Simulation summary

| compound | system | functional | energy relative to the unstrained structure [meV atom⁻¹] | uniaxial stress as force per unit width (positive for tension) [N/m] |
|---|---|---|---|---|
| Mo2SSe3 | atomically thin sheet, -3% uniaxial strain along a shortest lattice vector | MACE-MPA-0 (machine-learned potential) | 11.29 | -4.004 |